Calculated properties

Compound  Space group  System  Theory  Remark  Result  experiment
LiPtGa₂  Fm3̄m  on the lattice of LiPtAl2  DFT-LDA  -  density of states within about 0.2 eV of the Fermi level 0.220 states/eV per atom; mean Fermi velocity 10.83 10⁵ m/s  -
AuAsO₄  I4̄  -  r²SCAN  doubtful: two programs disagree under PBEsol  hole mass (harmonic mean over directions) 3.622 m_e  -
Pd₃Nb₂O₈  P1̄  -  HSE  doubtful  hole mass (harmonic mean over directions) 1.615 m_e  -
Si3GeSn2  I-4m2  +2% biaxial strain in the (001) plane  GGA-PBEsol  -  volume 26 Å³/atom  -
Ag3Si  Pmm2  -  GGA-PBEsol  without LO-TO splitting  top optical phonon 210 cm-1  -
Ta₂MoCo  P4/mmm  -  PET-OMat-S (machine-learned potential)  without LO-TO splitting  top optical phonon 244 cm-1  -
PtPdNi2Si2  P3m1  -  HSEsol  -  theoretical band gap 0.0 eV  -
TaNiCuAl  F-43m  on the lattice of TaIrCuAl  r²SCAN  -  net moment 0.0 μB/atom  -
SnSi₂Ge₃  Cm  -  GGA-PBEsol  -  volume 23 Å³/atom  -
CaHgO₂  R3̄m  -  GGA-PBEsol  -  energy of formation -1.8 eV/atom  -
LiGeAs  R3̄m  -  MACE-MPA-0 (machine-learned potential)  doubtful: it includes the strain energy of another functional's geometry  energy of formation -0.2 eV/atom  -
Ti₃STe₅  P3m1  on the lattice of Zr3STe5  rVV10  -  density of states within about 0.2 eV of the Fermi level 0.683 states/eV per atom  -
La2AgAuIn2Ga4  C2  -  HSE  -  density of states within about 0.2 eV of the Fermi level 0.217 states/eV per atom  -
BaPdAgCd  R3m  on the lattice of BaPdAgIn  GGA-PBEsol  -  resistivity from phonons at 300 K (in the basal plane) 13.86 μΩ cm; resistivity from phonons at 300 K (along c) 44.17 μΩ cm; electron-phonon coupling constant λ 0.320; electrons' mean free path at 300 K 9.939 nm  -
CuNiSi₄  R3̄m  -  HSE  -  theoretical band gap 0.0 eV  -
BaPdP₂  Cmcm  -  optB88-vdW  -  density of states within about 0.2 eV of the Fermi level 0.338 states/eV per atom  -
MgHfSiO5  Cc  at 8 GPa  r²SCAN  -  lowest optical phonon at the zone centre (negative if imaginary) 57.33 cm⁻¹; mean electronic relative permittivity 3.227; long-wavelength refractive index (mean over directions) 1.796  -
Ag2ZnSiS2Te2  C2  -  r²SCAN  -  lowest optical phonon at the zone centre (negative if imaginary) 42.95 cm⁻¹  -
ordered InP₀.₂As₀.₆Sb₀.₂  R3m  -  r²SCAN  -  lattice constant a 4.354 Å; lattice constant c 53.42 Å; density 5.405 g/cm³; mean distance to the nearest neighbour 2.638 Å  -
GeZr₂C₃  P3m1  -  GGA-PBEsol  -  elastic Debye temperature 391.8 K  -
ordered PbGe₀.₂₅Sn₀.₇₅  Amm2  -  HISS+SOC  -  volume 36 Å³/atom  -
B3N2Sb  P3m1  -  r²SCAN  -  density of states within about 0.2 eV of the Fermi level 0.143 states/eV per atom  -
yttrium orthoniobate (YNbO₄)  I4₁/amd  +3% shear strain between [100] and [001]  GGA-PBEsol  without LO-TO splitting  top optical phonon 897 cm-1  unstrained YNbO4 (M fergusonite (monoclinic), C2/c): highest zone-centre phonon = 815 cm⁻¹ (powder, Raman-active modes only, Raman spectroscopy)
TaRhPt  P6₃/mmc  -  PET-MAD-S 1.6 (machine-learned potential)  -  energy of formation -0.6 eV/atom  -